Ta$_{4}$AlKTe$_{4}$ [P4/m, no. 83]; r2SCAN+rVV10; shear modulus: 11 GPa; Young's modulus E: 27 GPa